r2SCAN predicts that the (111) surface of PrIn2Bi (P4/mmm) has a surface energy σ of 0.49 J m-2.
r2SCAN gives a (0 0 1)-oriented surface of tetragonal GaAlSb2 (P-4m2, tetragonal) a surface energy σ of 0.72 J m-2.
r2SCAN gives the (100) surface of ScNi3Si2 (C2/m) a surface energy σ of 1.98 J m-2.
r2SCAN predicts that a (1 0 -1)-oriented surface of monoclinic MnGa2F6 (C2/c, monoclinic) (remark: perhaps lowered by a distortion) has a surface energy σ of 0.48 J m-2.
r2SCAN predicts that the (151) surface of TiWB (Cmcm) has a surface energy σ of 3.39 J m-2.
r²SCAN+rVV10 predicts that the (100) surface of Gd3Ga5O12 (Ia-3d) has a surface energy σ of 1.72 J m-2.
r²SCAN+rVV10 gives a (1 0 1)-oriented surface of tetragonal CaAgBi2 (P4/nmm, tetragonal) (remark: perhaps lowered by a distortion) a surface energy σ of 0.67 J m-2.
r²SCAN+rVV10 gives a (0001)-oriented surface of hexagonal ThZn2 (P6/mmm, hexagonal) a surface energy σ of 1.55 J m-2.
r2SCAN gives a (0 1 0)-oriented surface of columbite-type ZrTi2O6 a surface energy σ of 1.20 J m-2.
r2SCAN predicts that a (1 1 2)-oriented surface of tetragonal Ag4O3 (I41/amd, tetragonal) has a surface energy σ of 0.63 J m-2.
r2SCAN predicts that the (10-1) surface of CuHg12Cd11O24 (C2/m) has a surface energy σ of 0.72 J m-2.
r²SCAN+rVV10 predicts that a (11-20)-oriented surface of rhombohedral HgCd4S5 (R3m, rhombohedral) has a surface energy σ of 0.54 J m-2.
r2SCAN predicts that a (1 0 3)-oriented surface of tetragonal Mn2Fe (I4/mmm, tetragonal) has a surface energy σ of 2.08 J m-2.
LDA gives a (1 0 2)-oriented surface of tetragonal Pd8Sn2As (P4/mmm, tetragonal) a surface energy σ of 1.66 J m-2.
r²SCAN+rVV10 predicts that a (11-20)-oriented surface of trigonal HgCd4Se5 (P3m1, trigonal) has a surface energy σ of 0.40 J m-2.
r²SCAN+rVV10 predicts that a (1 1 0)-oriented surface of kesterite-type Cu2ZnSiTe4 has a surface energy σ of 0.56 J m-2.
r2SCAN gives a (3 1 0)-oriented surface of orthorhombic YBO3 (Cmcm, orthorhombic) a surface energy σ of 0.91 J m-2.
r2SCAN gives a (0 2 -1)-oriented surface of triclinic Cu2ZnSnTe2Se2 (P1, triclinic) (remark: may be polar) a surface energy σ of 0.42 J m-2.
PBEsol gives the (301) surface of TiVC (I-42d) a surface energy σ of 3.12 J m-2.
PBEsol predicts that a (0 1 3)-oriented surface of orthorhombic MgCuAs (Pnma, orthorhombic) has a surface energy σ of 0.81 J m-2.
r2SCAN gives a (1 0 3)-oriented surface of tetragonal ZrPt2Si2 (I4/mmm, tetragonal) a surface energy σ of 1.13 J m-2.
r²SCAN+rVV10 predicts that a (-1 1 1)-oriented surface of triclinic Ga2TeS5 (P1, triclinic) has a surface energy σ of 0.41 J m-2.
r2SCAN gives a (3 1 0)-oriented surface of cubic Y3TlN (Pm-3m, cubic) a surface energy σ of 1.38 J m-2.
r2SCAN predicts that a (10-14)-oriented surface of rhombohedral Dy3Mn2Co7 (R-3m, rhombohedral) has a surface energy σ of 1.77 J m-2.